HISS gives O interstitial in amorphous InGaZnO₄ (cooling rate 270 K/ps) (remark: a learned potential made the glass; not checked against measurements, and a related check on crystals missed) a σ[ε(0/-2) − EV] over sites of 0.27 eV.